Simulation summary

According to DFT (PBE), a 2D sheet of AlN has a calculated smallest direct gap of 3.612 eV.
At the rev-vdW-DF2 level, PbSiSb$_2$ (#160) shows a density of states within about 0.2 eV of the Fermi level of 0.300 states/eV per atom and a mean Fermi velocity of 5.116 10⁵ m/s.